DFT results

- Sb2V2P3Cl3 [Pmm2]: AM05 electronic DOS in a window of about ±0.2 eV centered on the Fermi energy 0.695 states/eV per atom, spin polarization near the Fermi level 44.01 %, largest local spin magnetic moment μ_spin 1.857 μB
- AlPd4RuI2, 2D sheet, in-plane strain: +3%, biaxial: rSCAN electronic DOS in a window of about ±0.2 eV centered on the Fermi energy 0.855 states/eV per atom
- Zr2TaNbN4 [P-6m2], +1.5% biaxial strain in the (11-20) plane: r2SCAN electronic DOS in a window of about ±0.2 eV centered on the Fermi energy 0.376 states/eV per atom
- NiPtV [C2/c], (001) in-plane biaxial strain of +2.4%, no out-of-plane cell relaxation: PBEsol electronic DOS in a window of about ±0.2 eV centered on the Fermi energy 0.815 states/eV per atom, strain energy per atom 25.61 meV/atom, average in-plane stress (tensile positive) 12.80 GPa
- Na4CdTl3 [P-4m2], -3% biaxial strain in the (100) plane, other dimensions held: revPBE electronic DOS in a window of about ±0.2 eV centered on the Fermi energy 0.275 states/eV per atom, strain energy per atom 7.378 meV/atom, average in-plane stress (tensile positive) -1.530 GPa
- Na4Zn2CS2 [P4/mmm]: PBE electronic DOS in a window of about ±0.2 eV centered on the Fermi energy 0.299 states/eV per atom
- Mn3CoFe3 [Cm], +1% equibiaxial strain in (100): LDA (remark: doubtful) electronic DOS in a window of about ±0.2 eV centered on the Fermi energy 1.537 states/eV per atom
- ZnPdSr2Si6 [Cm], at 5 GPa: revPBE electronic DOS in a window of about ±0.2 eV centered on the Fermi energy 0.233 states/eV per atom
- Fe [Fm-3m]: PBE electronic DOS in a window of about ±0.2 eV centered on the Fermi energy 1.478 states/eV per atom, ⟨v_F⟩ 3.766 10⁵ m/s, spin polarization near the Fermi level 13.28 %, Hill shear modulus 141.7 GPa, aggregate Young's modulus Y (VRH) 348.8 GPa, energy relative to bcc 147.9 meV/atom [experiment: Fe (Im-3m): shear modulus 81.4 GPa (293 K); Fe (bcc): Young's modulus 205 GPa (polycrystal, random grain orientation)]
- Ga2Te3, 2D sheet: optB88-vdW electronic DOS in a window of about ±0.2 eV centered on the Fermi energy 0.463 states/eV per atom
- SiGa [P63mc]: PBEsol electronic DOS in a window of about ±0.2 eV centered on the Fermi energy 0.372 states/eV per atom, ⟨v_F⟩ 9.323 10⁵ m/s, energy relative to the I-4m2 phase 96.23 meV/atom
- SnNi3 [R-3m]: PBE electronic DOS in a window of about ±0.2 eV centered on the Fermi energy 1.365 states/eV per atom, ⟨v_F⟩ 1.849 10⁵ m/s, spin polarization near the Fermi level -58.16 %, largest local spin magnetic moment μ_spin 0.675 μB
- 3R-NbSe2 [R3m], -4.5% equibiaxial strain in (0001): GFN1-xTB (tight binding) electronic DOS in a window of about ±0.2 eV centered on the Fermi energy 1.410 states/eV per atom, ⟨v_F⟩ 1.501 10⁵ m/s, strain energy per atom 22.75 meV/atom, average in-plane stress (tensile positive) -4.768 GPa
- Heusler Zn2AgAu, (001) in-plane biaxial strain of +2.4%, no out-of-plane cell relaxation: PBEsol electronic DOS in a window of about ±0.2 eV centered on the Fermi energy 0.243 states/eV per atom, ⟨v_F⟩ 14.09 10⁵ m/s, strain energy per atom 12.06 meV/atom, average in-plane stress (tensile positive) 5.080 GPa
- IrSn2 [Fm-3m], at 3 GPa: PBEsol electronic DOS in a window of about ±0.2 eV centered on the Fermi energy 0.408 states/eV per atom, ⟨v_F⟩ 7.900 10⁵ m/s
- Si2GeC [Cm]: PBE electronic DOS in a window of about ±0.2 eV centered on the Fermi energy 0.122 states/eV per atom